Computed values

With r2SCAN, we obtain for LaIr2Sn2 (P4/nmm) a color coordinate L* of 75, an a* (CIELAB colour) of 0.00, a CIELAB b* (+ yellow, − blue) of 3 and a chroma (C*ab) of 3. With r2SCAN, we obtain for BaAu2ZnSn (I-4m2) a color coordinate L* of 83, an a* (CIELAB colour) of 1, a CIELAB b* (+ yellow, − blue) of -2 and a chroma (C*ab) of 2.